the reaction HCHO* → CH2* + O* on Ru(0001) precovered with 3.1 Me-amd per nm² (1.59 nm² cell, Me-amd: N,N'-dimethylacetamidinate) was studied in harmonic transition-state theory on rev-vdW-DF2 (remark: this method missed its lab check on clean surfaces' barriers; any barrier to entering the layer is left out), where its log10 of the reactive uptake coefficient at 300 °C, excluding site blocking by the layer equals -1.7. N$_2$H$_4$* → NH$_2$NH* + H* on acac-precovered Mo(110) (2.3 acac/nm²) (1.75 nm² cell, acac: acetylacetonate) was studied in harmonic transition-state theory on optB88-vdW//rev-vdW-DF2 (remark: the same calculation in rev-vdW-DF2 missed its lab check on clean surfaces' barriers; the layer has a lower arrangement that the search missed; any barrier to entering the layer is left out), where its log10 of the reactive uptake coefficient at 300 °C, excluding site blocking by the layer equals 0.0.